Calculated properties

## rock-salt HfN (Fm-3m)
MACE-MPA-0 (machine-learned potential) results
bulk modulus: 283 GPa
expt.: bulk modulus = 260 GPa

## KNaLiCu3P2 (R3m)
SOGGA11-X results
remark: doubtful
reflectance at 589 nm: 23.67 %
extinction coefficient at 589 nm: 0.000

## cubic BaCaRuInO6 (F-43m)
DFT (r2SCAN) results
remark: not the ground state; doubtful
hole mass (harmonic mean over directions): 1.931 m_e

## RuPd3Pt2Si3 (Amm2)
hybrid DFT (HSE06) results
remark: without LO-TO splitting
highest zone-center phonon: 392 cm⁻¹

## trigonal AlInCr2O8 (P-3m1)
MS-PBEl results
calculated smallest direct gap: 2.240 eV

## rhombohedral Mn2Fe3Pt3 (R-3m)
vdW-DF2 results
remark: not the ground state
density of states within about 0.2 eV of the Fermi level: 1.343 states/eV per atom
spin polarisation near the Fermi level: -3.53 %
largest spin moment on one atom: 2.984 μB

## trigonal Y2S2Te (P-3m1)
mTASK results
calculated smallest direct gap: 3.275 eV

## Cu3Au-type MnPt3
DFT (r2SCAN) results
density of states within about 0.2 eV of the Fermi level: 0.709 states/eV per atom
mean Fermi velocity: 4.586 10⁵ m/s
spin polarisation near the Fermi level: 20.85 %
shear modulus (Hill average): 95.83 GPa
Young's modulus (Hill average): 252.2 GPa
elastic constant C11: 319.5 GPa

## FePt6Au (I4/mmm)
DFT-PBEsol results
magnetic moment: 0.0 μB per atom

## tetragonal Pb3ZrTi2O9 (P4/mmm), pressurized to 3 GPa
rSCAN results
hole mass (harmonic mean over directions): 0.455 m_e

## cubic Sc2Ti2O7 (Fd-3m)
rigid-ion Morse (force field) results
shear modulus (Hill average): 79.56 GPa
Young's modulus (Hill average): 208.6 GPa
elastic constant C11: 384.7 GPa
elastic constant C12: 83.53 GPa
elastic constant C44: 50.38 GPa
Poisson's ratio (Hill average): 0.311

## tetragonal TiGeO4 (I41/amd)
hybrid DFT (HSE06) results
electron effective mass: 2.65 electron masses